Simulation summary

Crystal  Space group  System  Method  Remark  Result  lab value
Be13Pa  Fm-3c  -  r²SCAN  -  net moment 0.0 μB/atom  -
AgCdCuS4Si  I-4  -  a photodiode's simulation (drift-diffusion, with HSE06's gap and carriers and r²SCAN's spectrum)  for evenly absorbed light, since the calculation absorbs none  photodiode bandwidth 6.63 GHz; saturation current density 2232.4 A/cm²  -
Ag2CdZn3Ga2S8  P-4  -  r²SCAN+rVV10  -  volume 21 Å³/atom  -
Cl3O6Sm3W  P63/m  -  PBE0  4f levels left out  calculated least direct gap 5.17 eV; calculated band gap with spin-orbit coupling 5.13 eV  -
Ba2Mg3Si4  C2/m  (20-1) surface  r²SCAN  -  work function 2.8 eV  -
In2O7Rb2Sc2(11-21) surface  P-31m  -  r²SCAN  -  surface energy 1.0 J/m2  -
CsF5OTiZn  Imma  -  HSE  -  calculated band gap 5.0 eV  -
Ga2LaMg5  Immm  -  r²SCAN  -  bulk modulus 50 GPa  -
ErSi  Cmcm  -  optB86b-vdW  -  density 7.84 g/cm³; energy above competing phases -68 meV/atom; states at Fermi level 0.49 per eV per atom  density 7.852 g/cm³ (TlI type, X-ray)
V2B  I4/m  (101) surface  r²SCAN  -  work function 3.6 eV  -
O4S3Y4  Amm2  -  r²SCAN  -  energy of formation -3.2 eV/atom  -
BrS4Y5  I4/m  -  r²SCAN with the coupling to phonons  -  Sommerfeld coefficient γ in r2SCAN, with any correction for spin-orbit coupling 22.31 mJ/(mol K²)  -
Ti2NbZn  I4/mmm  -  r²SCAN+rVV10  -  bulk modulus 127 GPa  -
BBe3Fe2  R-3m  -  r²SCAN  -  bulk modulus 185 GPa  -
HfVSi  P4/nmm  -  the Boltzmann equation for a metal (on r²SCAN's electron-phonon coupling, with PBEsol's spin-orbit correction)  -  mean free path of electrons at 300 K in r2SCAN, with any correction for spin-orbit coupling 11.5 nm; phonon-limited resistivity at 300 K in r2SCAN, with any correction for spin-orbit coupling 15.48 μΩ cm; resistivity at 300 K of a square wire 8 nm wide in r2SCAN, with any correction for spin-orbit coupling 31.3 μΩ cm; Drude lifetime of the electrons at 300 K in r2SCAN, with any correction for spin-orbit coupling 22.7 fs; ratio of the highest to the lowest resistivity by direction 2.33; phonon-limited resistivity at 300 K along the best direction 12.53 μΩ cm  -
double perovskite In2MnNiO6  -  -  HSE  -  net moment 0.5 μB/atom  -